{"formula": "rhombohedral Ca₂PtTe", "sg": "R-3m", "case": "temperature: 300", "xc": "PET-OMat, anharmonic (SCPH), on a structure that the potential relaxed and DFT didn't", "static frequency of the softest supercell mode at 300 K from SCPH with an MLIP [cm⁻¹]": 12, "static-limit frequency of the lowest-lying mode that doubles the unit cell, from SCPH at 300 K with a machine-learned force field [cm⁻¹]": 12, "static frequency of the lowest Γ-point optical phonon, if polar, at 300 K from SCPH with a machine-learned potential [cm⁻¹]": 66, "anharmonicity measure σ^A at 300 K (SCPH, MLIP)": 0.29, "SCPH phonon free energy at 300 K using a machine learning interatomic potential [meV atom⁻¹]": -59.5, "onset temperature of phonon stability (SCPH, ML potential) [K]": 0.0}